AsO₂(C₃H₂O₄)(OH)²⁻ ion in water solution, tetrahedral, singlet, ligand bound by 1 carboxyl O; ligand, in any protonation state: malonate | ωB97M-V/SMD//B3LYP-D4 with no outer waters | Wiberg bond order from As to the ligand's carboxyl O 0.54 | lowest Wiberg bond order from As to oxo 1.13 | highest Wiberg bond order from As to oxo 1.14 | Wiberg bond order from As to hydroxide 0.77